[SevenNet-0 (machine-learned potential)] Zr3TiO8 (Fmm2, no. 42), substitutional N impurity at the O site (3-fold site), on 1 of 16 sublattice sites: substitution energy = 5.04 eV
[SevenNet-0 (machine-learned potential)] In2AlAsSb2 (P3m1), Sn substituting for Al, 1 in 4: substitution energy = 0.34 eV
[SevenNet-l3i5 (machine-learned potential)] SrAgAs (P6_3/mmc, no. 194), substitutional Mg impurity at the Ag site, on 1 of 8 sublattice sites: substitution energy = -0.15 eV
[DFT-PBE] Be2YN2Br (P-6m2, no. 187), substitutional Te impurity at the Br site, on 1 of 4 sublattice sites: substitution energy = 0.91 eV
[SevenNet-0+D3(BJ) (machine-learned potential)] GaAl3N4 (Pm, no. 6), substitutional C impurity at the N site (site 1 of 4), on 1 of 16 sublattice sites: substitution energy = 3.89 eV
[DFT-PBE] CuSi2P3 (P3m1, no. 156), substitutional Ge impurity at the P site (next to 4 Si), on 1 of 12 sublattice sites: substitution energy = -0.16 eV
[optB88-vdW] IrPdGe (P4/nmm, no. 129), substitutional Si impurity at the Ge site, on 1 of 8 sublattice sites (remark: doubtful: it includes the strain energy of another functional's geometry): substitution energy = -0.90 eV
[DFT-PBE] Al2TaNbO8 (Cm, no. 8), substitutional Cd impurity at the Al site (site 1 of 2), on 1 of 6 sublattice sites (remark: doubtful: it includes the strain energy of another functional's geometry): substitution energy = 7.48 eV